compound	space group	system	method	remark	net magnetic moment of the simulation cell (spin only) [μB]	largest local spin magnetic moment μ_spin [μB]
Be2SnSiP4	I-4	gold incorporated on the beryllium sublattice (site 1 of 2), 1 out of 10	DFT-r2SCAN	doubtful: the moment doesn't fit the electron count, so bands are partly filled on this k-mesh	0.852	0.110